4H-carborundum (space group P6_3mc, no. 186), Si-site Zn (ZnSi), 4H polytype, charge +1, spin 3/2, on the hexagonal site of Si, about C3v symmetry, nucleus: Si with 4 C at 1.87 to 1.89 Å, 1.87 Å from the atom with the most spin, mean of 3 alike | DD-PBE0 on HSE06 geometries (remark: the isotropic part lacks core polarization) | isotropic ²⁹Si hyperfine coupling a 6.61 MHz | axial ²⁹Si hyperfine coupling b (A∥ = a + 2b) -0.54 MHz
diamond cubic elemental silicon, Mo on a lattice site (MoSi), charge -1, spin 1/2, about D2d symmetry, nucleus: Si with 4 Si at 2.35 to 2.36 Å, 5.94 Å from the atom with the most spin, mean of 4 alike | DD-PBE0 on HSE06 geometries (remark: the isotropic part lacks core polarization) | isotropic ²⁹Si hyperfine coupling a -1.66 MHz | axial ²⁹Si hyperfine coupling b (A∥ = a + 2b) -0.41 MHz
β-trisilicon tetranitride, Si-site vacancy (VSi), charge -3, spin 1/2, about Cs symmetry, nucleus: Si with 4 N at 1.65 to 1.78 Å, part of the defect, 1.65 Å from the atom with the most spin | HSE06 (remark: the isotropic part lacks core polarization) | isotropic ²⁹Si hyperfine coupling a 30.2 MHz | axial ²⁹Si hyperfine coupling b (A∥ = a + 2b) -2.01 MHz
alpha-quartz silicon(IV) oxide (space group P3_221, no. 154), Zr–vacancy complex (ZrSi–VO), charge -1, spin 1/2, about C1 symmetry, nucleus: Si with 3 O at 1.68 Å, 2.66 Å from the atom with the most spin | PBEsol on HSE06 geometries (remark: the isotropic part lacks core polarization) | isotropic ²⁹Si hyperfine coupling a 60.3 MHz | axial ²⁹Si hyperfine coupling b (A∥ = a + 2b) -7.30 MHz